DFT results

At the PBEsol level, a (010) slab of CaSe₆Sn₄ (space group Cmm2) (8.8 Å thick film) shows a surface energy of 0.25 J/m². According to r2SCAN, the (010) surface of CaCuBi (space group Pnma) (11.5 Å film) (remark: doubtful) has a surface energy of 0.76 J/m². At the r2SCAN+SOC level, a (100) slab of AgAuInPd (space group I4̄m2) (4.2 Å thick film) (remark: doubtful: it includes the strain energy of another functional's geometry) shows a surface energy of 1.03 J/m². According to r2SCAN+SOC, a (101̄0) slab of Al₃PdTa₂ (space group P6₃/mmc) (8.9 Å thick film) (remark: doubtful: it includes the strain energy of another functional's geometry) has a surface energy of 2.27 J/m². According to PBEsol, a (110) slab of IrMnTaTi (space group F4̄3m) (8.7 Å thick film) has a surface energy of 2.39 J/m². According to r2SCAN+SOC, a (101) slab of PtSi (space group I4/mcm) (8.0 Å thick film) (remark: doubtful: it includes the strain energy of another functional's geometry) has a surface energy of 1.54 J/m². At the PBEsol level, the (11-20) surface of KBrF6 (space group R-3m) (3.8 Å film) shows a surface energy of 0.07 J/m². At the HSE06 level, a (101̄0) slab of AlInPt₄Y₂ (space group P3̄m1) (11.5 Å thick film) (remark: doubtful: it includes the strain energy of another functional's geometry) shows a surface energy of 1.71 J/m². At the r2SCAN+SOC level, a (010) slab of AlNb₅ (space group Cmmm) (13.6 Å thick film) (remark: doubtful: it includes the strain energy of another functional's geometry) shows a surface energy of 2.54 J/m². At the r2SCAN+D3(BJ) level, the (11-20) surface of Ti2NAs (space group R3m) (6.3 Å film) shows a surface energy of 2.30 J/m². According to PET-OMat-S (machine-learned potential), a (100) slab of Cl₄Cs₂I₂Nb (space group I4/mmm) (7.7 Å thick film) has a surface energy of 0.05 J/m². According to HISS+SOC, the (010) surface of Hf2RuPdBi2 (space group I-42d) (6.8 Å film) (remark: doubtful: it includes the strain energy of another functional's geometry) has a surface energy of 1.47 J/m².